First-principles data

Task: estimate the CHGNet 0.3.0 (machine-learned potential) result for ordered In₀.₅Ga₀.₅As (R3̄m, #166) (biaxially strained by +0.75% in the (112̄0) plane).
Answer: V/N 22.3 Å³ per atom

Q: What does PBEsol give for Pt₂Ge₂TeSe (P2₁, #4) (+2% [010] uniaxial strain, lateral dimensions fixed)?
A: The strain energy Es is 5.544 meV/atom and the uniaxial tensile stress (negative in compression) is 4.696 GPa.

Q: What does HSE06 give for Al₂GeSe (I4̄2d, #122) (biaxially strained by -1.6% in the (001) plane)?
A: The εzz (z normal to the (001) plane) is 1.430 %.

Task: estimate the PBEsol result for Mg2AgAuSe4 (Cmmm).
Answer: V/N 23.3 Å³ per atom